Simulation summary

According to PET-MAD-S 1.6 (machine-learned potential), TiAl4 (I4/m) has a volume per atom of 16.0 Å³/atom.